Simulation summary

r²SCAN predicts that paracostibite cobalt antimony sulfide has a one-dimensional root-mean-square displacement of sulfur at 0 K of 4.5 pm, a one-dimensional root-mean-square displacement of sulfur at 300 K of 6.7 pm, a one-dimensional root-mean-square displacement of cobalt at 0 K of 3.7 pm, a one-dimensional root-mean-square displacement of cobalt at 300 K of 6.2 pm, a one-dimensional root-mean-square displacement of antimony at 0 K of 3.2 pm and a one-dimensional root-mean-square displacement of antimony at 300 K of 6.3 pm.